Calculated properties

LaTi0.875Sc0.125O3 [Pnma], random alloy
functional: r2SCAN+U
formation enthalpy: -3.6 eV/atom

(0001)-oriented BaPt surface [P6$_3$/mmc], top layer Ba, then Pt
functional: r2SCAN
work function: 1.9 eV

LaMn4Al8 [I4/mmm], (100) surface, ending in LaAl4 over Al
functional: r2SCAN
work function: 3.9 eV

(11$\bar{2}$0)-oriented Nd$_3$CuSnS$_7$ surface [P6$_3$], top layer half a plane of Cu$_2$Sn$_2$S$_2$, then 2 S
functional: r2SCAN
remark: 4f levels left out
height of occupied surface states above the valence-band maximum (VBM): 0.46 eV
mean in-plane tensile surface stress: 0.4 N/m

(001)-oriented Er(OH)$_2$Cl surface [P2$_1$/m], top layer Cl, then H
functional: r2SCAN+rVV10
surface energy per unit area: 0.4 J m-2

SrTiO3, Cl migration by the vacancy mechanism, tetragonal, on O's site, paired with a vacancy of O, charge +3
functional: RPA+ on r2SCAN's orbitals
remark: The guest and the vacancy have formal charges of one sign, so they may repel, and be kept together only by the definition; this method missed its lab check
energy barrier for migration in three dimensions: 0.62 eV

Ruddlesden-Popper dibarium stannate, H at an interstitial site
functional: DD-RSH-CAM
(+1/−1) charge transition level above the VBM: 4.48 eV
(+1/−1) charge transition level below the CBM: 1.25 eV

Ba2TiGe2O8 [P4bm]
functional: r2SCAN
d$_{NN}$(Ti–O): 1.69 Å
d$_{NN}$(Ge–O): 1.71 Å
d$_{NN}$(Ba–O): 2.72 Å

wolframite-type gallium orthotantalate, Ti at the Ta position
functional: r2SCAN with HSE06 band edges
remark: further charges may be stable
acceptor ionization energy (0/−1): 1.16 eV
(0/−1) charge transition level below the CBM: 3.99 eV
(−1/−2) charge transition level above the VBM: 4.99 eV
(−1/−2) charge transition level below the CBM: 0.15 eV

Li$_2$MgSi [P$\bar{4}$3m], vacant Li site, on the 1a site, fractional coordinates 0, 0, 0
functional: r2SCAN with HSE06 band edges
remark: Its formation energy is below zero at every Fermi level, so either the crystal takes up this defect in bulk, or a competing phase that would limit it isn't listed
acceptor ionization energy (0/−1): 0.01 eV
(0/−1) charge transition level below the CBM: 0.49 eV

NaCaSiO$_3$(OH) [P2$_1$], Al at the Si position
functional: r2SCAN with HSE06 band edges
remark: further charges may be stable
spectral width of the emission at T = 300 K (e⁻ capture, initial q = 0): 0.82 eV

8H-SiC [P63mc], B on C's site, site 2b at 1/3 2/3 0.22
functional: HSE06
(+1/0) charge transition level above the VBM: 0.15 eV
donor ionization energy (+1/0): 2.51 eV
acceptor ionization energy (0/−1): 0.74 eV
(0/−1) charge transition level below the CBM: 1.92 eV
experiment: SiC (4H, P63mc): defect level above the valence band = 300 meV (for B, acceptor, shallowest site); SiC (phase not stated): defect level above the valence band = 0.7 eV (for B, acceptor, optical activation energy, approximate)

BaTa$_4$O$_6$ [P4/mmm]
functional: r2SCAN
mean atomic volume: 13 Å^3/atom

(100)-oriented TiAu surface [P4/mmm], top layer Au, then Ti
functional: r2SCAN
work function: 5.0 eV

AgAl(Te$_{1-x}$S$_x$)$_2$ (x = 0.896) [I$\bar{4}$2d], configurationally random alloy
functional: r2SCAN+rVV10
mean atomic volume: 22 Å^3/atom

(101)-oriented CrNbSe$_5$ surface [P2$_1$/m], top layer Se, then Se, Se and Se
functional: r2SCAN+rVV10
work function: 5.2 eV

monoclinic zirconium(IV) oxide [P2$_1$/c], C at the O position neighboring C at the O position
functional: HSE06
remark: C_O–C_O(+6) may not be converged; a level of C_O–C_O may be missing
metastable (+7/+6) charge transition level above the VBM: 0.36 eV
metastable (+7/+6) charge transition level below the CBM: 4.84 eV
metastable (+6/+5) charge transition level above the VBM: 2.42 eV
metastable (+6/+5) charge transition level below the CBM: 2.79 eV

zinc monoxide, C$_{i}$ migration, q = +2
functional: HSE06
2D migration barrier in the (0 0 1) plane: 1.29 eV

CuMg$_2$GaSe$_4$ [I$\bar{4}$2m], Al at the Mg position, in the growth regime where the defect forms most readily
functional: r2SCAN with HSE06 band edges
remark: further charges may be stable
energy of formation for net charge +1 with the electron chemical potential at the VBM: -1.01 eV
energy of formation for net charge -1 with the electron chemical potential at the VBM: 3.83 eV

gallium monoarsenide, Vac$_{As}$-mediated Se$_{As}$ diffusion, q = +2
functional: HSE06
remark: The guest and the vacancy have formal charges of one sign, so they may repel, and be kept together only by the definition; this method missed its lab check
energy barrier for migration in three dimensions: 2.37 eV

(100)-oriented beta-Sr$_2$CrO$_4$ surface, top layer O, then Sr (out of SrO) and SrO, from the bulk band edges
functional: r2SCAN+U
E$_{vac}$ − E$_{CBM}$: 1.2 eV

Dy2Mo3Si4 [P21/c], (001) surface, ending in half a plane of Mo over Dy
functional: r2SCAN
surface energy per unit area: 2.2 J m-2

Ag$_2$Al$_2$TeS$_3$ [C2], Te-on-Al antisite, in the growth regime where the defect forms most readily
functional: r2SCAN with HSE06 band edges
midgap formation energy: 2.44 eV

Zn2Ti3O8 [C2/m], neutral Ti vacancy, site 4h at 0 0.27 0.5, Ti-rich
functional: r2SCAN
formation energy of the unrelaxed defect: 16.29 eV
change in net magnetisation: 2 Bohr magnetons

Ta$_2$RuPtSn$_2$ [I$\bar{4}$2d], vacant Ru site
functional: r2SCAN with HSE06 band edges
remark: further charges may be stable
(+2/+1) charge transition level above the VBM: 1.14 eV
(+2/+1) charge transition level below the CBM: 0.30 eV
(+1/0) charge transition level above the VBM: 1.25 eV
donor ionization energy (+1/0): 0.19 eV

Na2UO2(BO3) [Cmcm], (100) surface, ending in NaO over UO3B
functional: r2SCAN+U
surface energy per unit area: 0.7 J m-2

Ho$_2$Si$_4$CN$_6$ [P2$_1$/c], Mg at the Ho position, Wyckoff site 4e at 0.17, 0.07, 0.91, growth conditions giving the lowest defect formation energy
functional: r2SCAN with HSE06 band edges
remark: further charges may be stable
energy of formation for net charge 0 with the electron chemical potential at the VBM: 2.52 eV
energy of formation for net charge -1 with the electron chemical potential at the VBM: 3.33 eV

Ba3SiO5 [I4/mcm], (101) surface, ending in half a plane of O over O and Ba, from the bulk band edges
functional: r2SCAN
ionization potential (IP): 4.4 eV

jeremejevite (Al$_6$(BO$_3$)$_5$F$_3$), (10$\bar{1}$0) facet, top layer half a plane of F, then 2 O
functional: r2SCAN
Δz of surface F (positive away from the slab center): 0.00 Å

α-hafnium tungstate, H at an interstitial site
functional: r2SCAN with HSE06 band edges
zero-phonon line (ZPL) for hole capture at q = 0: 4.10 eV
Franck-Condon shift d$_{FC}$ for capture of a hole by a center of charge 0: 0.81 eV
mean energy of the phonons coupled to hole capture by a centre of charge 0: 101 meV
Huang–Rhys factor S (lower bound, hole capture, q = 0): 8.0
classical nonradiative hole-trapping barrier (defect charge 0 before capture): 3.33 eV
PL peak position for radiative hole capture by the 0 charge state: 3.29 eV

h-BN [P63/mmc], C on N's site
functional: HSE06
(+1/0) charge transition level above the VBM: 0.07 eV
donor ionization energy (+1/0): 5.48 eV
acceptor ionization energy (0/−1): 2.43 eV
(0/−1) charge transition level below the CBM: 3.12 eV

Ru$_3$Al$_2$Si$_3$ [P$\bar{1}$], Ru self-interstitial
functional: r2SCAN with HSE06 band edges
(+1/0) charge transition level above the VBM: 0.14 eV
donor ionization energy (+1/0): 0.46 eV
acceptor ionization energy (0/−1): 0.35 eV
(0/−1) charge transition level below the CBM: 0.26 eV